Calculated properties

Compound  Space group  Theory  Formation energy [eV per atom]
Hg3S8Zn5  Pm  PET-OMat-S (machine-learned potential)  -0.5
CaLi4O14PbTa4  Cmmm  PBEsol  -2.7